Simulation summary

orthorhombic O4 Sc1 V1 [No. 63], Zr$_{\mathrm{Sc}}$ by HSE (remark: further charges may be stable) → (1+/0) defect level above the top of the valence band 3.70 eV, (1+/0) defect level below the bottom of the conduction band 0.93 eV
Ba2SiSe4 [P21/m], interstitial Si by DD-RSH-CAM → (4+/2+) defect level above the top of the valence band 0.46 eV, (4+/2+) defect level below the bottom of the conduction band 3.36 eV, (2+/0) defect level above the top of the valence band 1.86 eV, (2+/0) defect level below the bottom of the conduction band 1.96 eV, (0/1-) defect level above the top of the valence band 2.25 eV, (0/1-) defect level below the bottom of the conduction band 1.57 eV